| Formula | Case | Functional | Remark | Shortest bond from adsorbate O to surface Mo [Å] |
|---|---|---|---|---|
| H2O2 adsorbed on the clean Mo(110) surface | coverage 0.89 per nm², reacted: split into 2 × OH (on Mo), 1 O-O bond opened | vdW-DF2 | - | 2.19 |
| iPrOH adsorbed on bare β-Mo2N(001) | coverage 0.69 per nm², intact | vdW-DF2 | the surface is metastable, as it has a lower form | 2.35 |